HSE predicts that (SF3)(BF4) (trifluorosulfonium tetrafluoroborate) (No. 186) has a calculated band gap of 7.9 eV.
HSE predicts that Cu2ZnGeTeS3 (No. 8) has a calculated band gap of 1.1 eV.
G0W0 with spin-orbit coupling gives LiSn2N3 (Cmc21) a calculated band gap of 2.1 eV.
HSE gives PdPt2P6 (Pnnm) a calculated band gap of 0.0 eV.
HSE gives Mg3Te2I2 (No. 164) a calculated band gap of 2.4 eV.
HSE gives AlN (aluminum nitride) (No. 58) a calculated band gap of 5.4 eV. Experimentally, AlN (hexagonal, P63mc) has a band gap of 6.28 eV (0 K).
r²SCAN gives Sr4Mg8In3Ga3Al2N16 (Cm) a calculated band gap of 1.1 eV.
HSE gives Si3O6I (No. 166) a calculated band gap of 2.9 eV.
GGA-PBEsol predicts that Rb2Zn2P2Cl (No. 139) has a calculated band gap of 0.0 eV.
HSE gives SiSeS (P21/c) a calculated band gap of 3.5 eV.
r2SCAN+U gives Cu3TiTa3O11 (P6322) a calculated band gap of 1.7 eV.
r²SCAN gives Li2Ti3O6 (No. 70) a calculated band gap of 0.0 eV.